A Zn atom (neighbours O at 1.91, 1.96, 2.01 and 2.17 Å; nearest metal Zn at 2.94 Å; 3.06 Å from the defect) at interstitial H (charge 0; as H on metal; nearest metals Zn at 1.7 Å, Zn at 1.8 Å, Zn at 3.1 Å, Zn at 3.3 Å and Ga at 3.3 Å) in a-Ga-Zn-O (cation ratio Ga:Zn = 1:5) was studied in LAK on r2SCAN geometries (remark: a learned potential made the glass; the structure isn't a minimum in HSE06; the isotropic part lacks core polarization; this form is never the stable one in HSE06), where its isotropic ⁶⁷Zn hyperfine coupling equals -5.7 MHz, its principal ⁶⁷Zn hyperfine value (smallest in size) equals -4.6 MHz, its principal ⁶⁷Zn hyperfine value (middle in size) equals -6.0 MHz and its principal ⁶⁷Zn hyperfine value (largest in size) equals -6.6 MHz.
the overall reaction Mo(CO)6 (g) + 3O2 (g) → Mo (s) + 6CO2 (g) was studied in ωB97M(2) with measured sublimation enthalpies (remark: the same calculation in ωB97M-V missed its lab check), where its reaction enthalpy at 298 K equals -14.39 eV.
Within vdW-DF2, CH3F adsorbed on bare Rh(111) (coverage 1.01 per nm², intact) (remark: the same calculation in r2SCAN+rVV10 missed its lab check) is found to have an adsorption energy (negative if bound) of -0.25 eV.
Within r2SCAN-D4//ωB97X-D3(BJ), the gas-phase dissociation Mo(NtBu)Me2 → Mo(NtBu)Me + CH3 (remark: not checked against measurements) is found to have a bond dissociation energy at 0 K of 2.49 eV.
The band of the O-H stretch of OH bonded to Si (9 modes per cell) on Si(111), with one OH on each top Si atom (1.2 nm² cell) was studied in r2SCAN+rVV10 (remark: an idealized termination), where its mean length of the stretching bonds equals 0.964 Å and its Cartesian force constant between the bond's two atoms (along the bond) equals 48.8 eV/Å².
Within r2SCAN, interstitial O2 in a-InGaZnO with In:Ga:Zn = 4:2:3 (charge 0, as a triplet O2 molecule, with O bonded to In at 2.51 Å, In at 2.64 Å, and O bonded to no metal) (remark: a learned potential made the glass) is found to have a O-O bond length of 1.236 Å, a highest harmonic wavenumber of the defect's atoms, with the host held of 1359 cm-1 and a mean Bader charge of that O of -0.12 e.
Within scalar-relativistic PBE0, an isolated pair of neutral Fe atoms (lowest electronic state found, spin-unrestricted) (remark: unlike r2SCAN's) is found to have a net number of unpaired spins (0.35 Å apart) of 0.00, a net number of unpaired spins (1.3 Å apart) of 0.00 and a net number of unpaired spins (1.8 Å apart) of 8.
the removal of NH3 from gaseous SiF4(NH3) to leave SiF4 was studied in PBE0-D3(BJ)//ωB97X-D3(BJ) (remark: not checked against measurements), where its bond dissociation energy at 0 K equals 0.34 eV.
the splitting of surface-bound CH2N into surface-bound HCN and one hydrogen adatom on the nickel/silicon-terminated (010) face of NiSi (b the shortest axis, c the longest) was studied in harmonic transition-state theory on RPBE//rev-vdW-DF2, where its log10 of the forward rate constant in s⁻¹ (200 °C) equals 4.2, its log10 of the forward rate constant in s⁻¹ (300 °C) equals 5.8, its log10 of the forward rate constant in s⁻¹ (400 °C) equals 7.0 and its log10 of the backward rate constant in s⁻¹ (300 °C, per site at unit coverages) equals 4.6.
Within HSE06 (relaxed in HSE06), interstitial H in amorphous In-Ga-Zn oxide (In:Ga:Zn = 1:2:1) (171-atom sample no. 6) (remark: a learned potential made the glass; the activation energy is too high, to judge by measurements) is found to have a long-range migration barrier from the deepest site (charge +1) of 1.31 eV.
bond cleavage in HCOOH* yielding CHOH* and O* on the (0001) facet of Ru after preadsorption of 1.3 C5H4Et per nm² (1.59 nm² cell) was studied in optB88-vdW//rev-vdW-DF2 (remark: the same calculation in rev-vdW-DF2 missed its lab check on clean surfaces' barriers; an adsorbed state may be short-lived), where its reverse activation barrier from the separately adsorbed products equals 1.16 eV.
Within HSE06 on r2SCAN+rVV10 geometries, a freestanding (110)-oriented tetragonal Hf0.5Zr0.5O2 (P42/nmc) thin film with a thickness of 6 cation layers (indexed on a 3.6 × 3.6 × 5.2 Å cell, Hf and Zr in alternate planes, with 1 × (O replaced by NH) on each face per 26 Å² cell) (remark: not checked against measurements; it may have no barrier to the lower form; only metastable) is found to have a surface energy (mean of both faces, relative to the crystal and free NH3 and H2O at 0 K) of 2.32 J/m², an energy relative to the bulk monoclinic (P21/c) phase and free NH3 and H2O at 0 K of 757.0 meV per cation and an energy change from the bare film (per O replaced by NH, taking up NH3 and giving off H2O, negative if favorable) of 0.829 eV.